Computed values

[DFT-r2SCAN] AuAg₅Zn₆ (C2/m), (100) surface, 13.5 Å slab: surface energy = 0.94 J/m2
[DFT-r2SCAN] Fe₂Co₃Ga (P3̄m1), (101̄0) surface, 6.9 Å slab: surface energy = 2.65 J/m2
[HSE12s] CaNbB₄ (P6/mmm), (112̄0) surface, 6.2 Å slab (remark: doubtful: it includes the strain energy of another functional's geometry): surface energy = 2.76 J/m2
[PET-OMat-S (machine-learned potential)] MnFe₃ (P4/mmm), (110) surface, 5.9 Å slab: surface energy = 2.52 J/m2
[DFT-PBEsol] Cu₄Al (P2₁/m), (001) surface, 12.7 Å slab: surface energy = 1.95 J/m2
[PET-OMat-S (machine-learned potential)] Ti₂Se₃ (P2₁/m), (010) surface, 7.0 Å slab: surface energy = 0.63 J/m2
[DFT-PBEsol] Pt₃In₂Sb (Cmcm), (010) surface, 10.6 Å slab: surface energy = 1.01 J/m2
[DFT-HSE06] Sc₄HfCu₅ (P4/mmm), (101) surface, 9.4 Å slab (remark: doubtful: it includes the strain energy of another functional's geometry): surface energy = 1.75 J/m2